| formula | space group | case | expt. | method | remark | highest zone-center phonon [cm-1] |
|---|---|---|---|---|---|---|
| PS | C2/c, no. 15 | - | - | PET-MAD-S 1.6+D3(BJ) (machine-learned potential) | doubtful: it relaxed to a cell whose proportions differ from the given one's by over 8%; without LO-TO splitting | 458 |
| Mn2Fe2Ni | I4mm, no. 107 | - | - | SevenNet-0 (machine-learned potential) | without LO-TO splitting | 412 |
| La6MnZnN2 | I4/mmm, no. 139 | +1.2% biaxial strain in the (110) plane | - | PBEsol | without LO-TO splitting | 359 |
| Pb2SnZnS4 | Pm, no. 6 | - | - | PBEsol | without LO-TO splitting | 307 |
| AuIn2 | Fm-3m, no. 225 | - | - | PBEsol+SOC | without LO-TO splitting | 122 |
| HgSnBi2 | I-42d, no. 122 | - | - | PET-OMat-S (machine-learned potential) | without LO-TO splitting | 141 |
| L12 TiCo3 | Pm-3m | - | - | LDA | doubtful; without LO-TO splitting | 301 |
| Cu3AsS4 | P-43m, no. 215 | +3% biaxial strain in the (111) plane | - | PET-MAD-S 1.6 (machine-learned potential) | without LO-TO splitting | 307 |
| Mg4CuGa | I422, no. 97 | -1.5% biaxial strain in the (100) plane | - | r2SCAN | without LO-TO splitting | 278 |
| β-TeO3 | - | -1.5% biaxial strain in the (11-20) plane | - | r2SCAN | without LO-TO splitting | 865 |
| Ga5P4Sb | I-4m2, no. 119 | - | - | GFN1-xTB (tight binding) | without LO-TO splitting | 331 |
| Ge5Si2C | Cmm2, no. 35 | at 4 GPa | - | PET-OMat-S (machine-learned potential) | without LO-TO splitting | 610 |
| SrGa2O4 | Pnma, no. 62 | on the lattice of SrAl2O4 | - | PBEsol | without LO-TO splitting | 677 |
| Li2CaOSe | P4/mmm, no. 123 | - | - | PBEsol | without LO-TO splitting | 413 |
| CaLaAuCu | F-43m | - | - | PBEsol | without LO-TO splitting | 177 |
| Mg2HgZn3Te6 | P3m1 | - | - | MACE-MPA-0 (machine-learned potential) | without LO-TO splitting | 263 |
| TiS3 | Cmcm | -0.75% biaxial strain in the (010) plane | unstrained TiS3 (P21/m): highest zone-centre phonon = 559 cm⁻¹ (298 K, Ag mode, Raman) | PET-MAD-S 1.6+D3(BJ) (machine-learned potential) | without LO-TO splitting | 572 |
| Mg5C | R-3m | - | - | r2SCAN+D3(BJ) | without LO-TO splitting | 555 |
| InGa2AlSb4 | P-42m, no. 111 | +2% biaxial strain in the (001) plane, other dimensions held | - | r2SCAN | without LO-TO splitting | 292 |
| ZrNbCSn | P-3m1, no. 164 | - | - | PBEsol | without LO-TO splitting | 625 |
| Hg5SSe3Te | R3m, no. 160 | - | - | PBEsol | without LO-TO splitting | 250 |
| Sr2ZnO3 | Pnma, no. 62 | - | - | rigid-ion Morse (force field) | without LO-TO splitting | 595 |
| Be2Hg2STe3 | Pmm2 | -1% biaxial strain in the (001) plane | - | r2SCAN | without LO-TO splitting | 493 |
| SnCl2 | C2/m, no. 12 | - | - | rVV10 | without LO-TO splitting | 225 |
| CdSnS3 | R-3, no. 148 | - | - | MACE-MPA-0+D3(BJ) (machine-learned potential) | without LO-TO splitting | 335 |
| InGa7Se6S2 | P3m1, no. 156 | -1% uniaxial strain along [11-20] | - | rVV10 | without LO-TO splitting | 306 |
| Al2GaAs3 | R3, no. 146 | on the lattice of Al2GaP3 | - | PBEsol | without LO-TO splitting | 406 |
| TiPdAuIn | F-43m, no. 216 | - | - | PET-OMat-S (machine-learned potential) | without LO-TO splitting | 162 |
| Hg3NCl3 | Pm, no. 6 | - | - | HSE06 | without LO-TO splitting | 558 |
| Sr4Sb2O | I4mm, no. 107 | -2% uniaxial strain along [001] | - | r2SCAN | without LO-TO splitting | 295 |
| ScRhAu2 | P4/mmm, no. 123 | +3% uniaxial strain along [110], other dimensions held | - | PBEsol | without LO-TO splitting | 217 |
| Rh2PdAuNi4Ge4 | I4mm | +1.6% biaxial strain in the (001) plane | - | PET-OMAD-S (machine-learned potential) | without LO-TO splitting | 307 |